DFT-HSE06 run on Ba2IrGaN (P4/mmm), O_{N}, 12.5% O substitution (remark: doubtful: the cells may differ in a second way, such as a distortion that only some of them made, so their differences needn't come from the stated change) finished: electronic DOS in a window of about ±0.4 eV centered on the Fermi energy = 0.461 states/eV per atom
SOGGA run on Y3Sc2InN6 (P-3m1), neutral N_{i}, simulation box of 36 atoms finished: total magnetic moment per cell = 0.999 μB, highest spin magnetic moment among all atomic sites = 0.183 μB